First-principles data

Formula; Symmetry; System; Theory; Remark; Result
CrB-type ScSi; Cmcm; DFT-r2SCAN optimised structure, c0 < a0 < b0; LAK + Boltzmann transport with a constant mean free path; "the same calculation in r2SCAN missed its lab check; so anisotropic that a polycrystal's value can lie far from the mean"; "apparent carrier concentration from the magnitude of the mean Hall coefficient at 295 K 4.93 ×10²² cm⁻³; Hall mobility μH at 295 K per nanometer of mean free path 0.851 cm²/Vs"
bare NiSi(010), in the setting Pnma, whose b is the shortest axis; -; F atom (bonded to C) of intact adsorbed CF, coverage 0.89 per nm²; RPBE ΔSCF on r2SCAN+rVV10 geometries; "not checked against measurements; the thin slab distorts; the surface is metastable, as it has a lower form; a bond of the surface opens"; ΔBE(F 1s) vs. F bonded to H in HF(g) (adsorbate-free surface work function Φ added) -4.72 eV
aminated monoclinic HfO2(001), with 3.8 bridging NH2 and 3.8 bridging OH per nm²; -; etch step *Hf + *OH + HBr(g) → *Hf-Br + H2O(g) (HBr turning OH into H2O), 1.06 nm² cell; r2SCAN+rVV10; "not checked against measurements; the surface is metastable, as it has a lower form"; ΔE_ads before reaction (negative if bound) -0.33 eV
non-crystalline InGaZnO4; -; "O atom (bonded to 2 In, 1 Ga and 1 Zn; 3.22 Å from the defect) at interstitial H (charge +1; as a hydroxyl; nearest metals In at 2.6 Å, In at 2.7 Å, Ga at 3.0 Å, Ga at 3.0 Å and Zn at 3.4 Å)"; DFT-r2SCAN; "such values missed their lab check; a learned potential made the glass"; "¹⁷O QCC (C_Q) 2.80 MHz; quadrupolar asymmetry 0.87"